Formula & Space group & Functional & Result \\
\hline
CrVO4-type titanium(III) orthophosphate & - & DFT-HSE06 & calculated direct band gap 3.42 eV \\
Ag2BrCl2Cu & Cmc21 & DFT-HSE06 & calculated direct band gap 2.36 eV; bandgap calculated with spin–orbit coupling (SOC) 2.29 eV \\
Cs3TiBr6 & C2/c & DFT-HSE06 & calculated direct band gap 2.73 eV \\
Cl4FU & I4/m & DFT-HSE06 & calculated direct band gap 3.65 eV \\
Sn5O(PO4)6 & R-3 & DFT-HSE06 & calculated direct band gap 4.71 eV; bandgap calculated with spin–orbit coupling (SOC) 4.71 eV; calculated lowest direct energy gap with spin–orbit effects 4.71 eV \\
C4H15NO12Si5 & P21 & DFT-HSE06 & calculated direct band gap 7.34 eV; bandgap calculated with spin–orbit coupling (SOC) 7.33 eV \\
ordered Ga0.5Al0.5S & C2/c & r2SCAN+rVV10 & calculated direct band gap 1.96 eV \\
C6H10CuLi2O11 & P-1 & DFT-HSE06 & calculated direct band gap 4.83 eV \\